Within rev-vdW-DF2//r²SCAN+rVV10, the etch step H2O2(g) → H2O (near the surface, with no covalent bond to it) + O (on the site's own Si and its neighbour Si), with the surface's Si-Si (the named bond) parted (the first reaction of H2O2 near the Si-Si dimer bond of (*Si)2(*SiH)Si(OH)) on Si(100)-(2×1):H with one H on each dimer atom (A = 1.18 nm² per surface cell) (remark: not checked against measurements) is found to have an adsorption energy before reaction (negative if bound) of -0.37 eV and a reaction energy (from the separated reactants to the product) of -5.44 eV. The etch step (*O)3Si(OH) + SF4(g) → (*O)3SiF + SF3(OH)(g) (SF4 replacing OH) on OH-covered amorphous SiO2 (4.1 nm⁻²) (one Si at the site coordinated before the step to O at 1.59, 1.61, 1.64 and 1.65 Å, 1.45 nm² simulation cell) was studied in ωB97M-V//r²SCAN+rVV10 (remark: not checked against measurements; one patch of a glass that a learned potential made; one site of one small amorphous model; the surface is metastable, as it has a lower form), where its adsorption energy before reaction (negative if bound) equals -0.47 eV, its reaction energy (from the separated reactants to the separated products) equals -0.38 eV, its reaction energy (from the separated reactants to the separated products, at the best site found) equals -0.56 eV and its reaction energy (from the separated reactants to the adsorbed products, before desorption) equals -0.60 eV. Within HSE06-D3(BJ)//r²SCAN+rVV10, the reaction SbH3(g) → SbH2* + H* (dissociative adsorption) at the two atoms of one dimer (bare Ge and bare Ge) on clean (001) surface of silicon with 2×1 periodicity (lateral cell area of 2.36 nm²) (remark: not checked against measurements) is found to have an adsorption energy before reaction (negative if bound) of -1.14 eV and a reaction energy (from the separated reactants to the product) of -2.21 eV. The reaction SiCl2(g) → SiCl2* (addition to dangling bonds; the Si atom bridges the two sites) at two neighbouring atoms of a step's edge (bare C and bare C) on otherwise H-covered 4H-SiC(0001) with bilayer steps (2.62 nm² cell) was studied in RPBE//r²SCAN+rVV10 (remark: not checked against measurements; one of the step's bonds has already formed; other bonds change too), where its adsorption energy before reaction (negative if bound) equals -1.38 eV. Within RPBE//r²SCAN+rVV10, the etch step *HfF + HF(g) → *HfF-F + H (on 1 O) (HF splitting its H-F bond; once the site has reacted with 1 HF) on bare m-HfO2(-111) surface (A = 1.31 nm² per surface cell) (remark: not checked against measurements) is found to have an adsorption energy before reaction (negative if bound) of -0.65 eV and a reaction energy (from the separated reactants to the product) of -0.73 eV.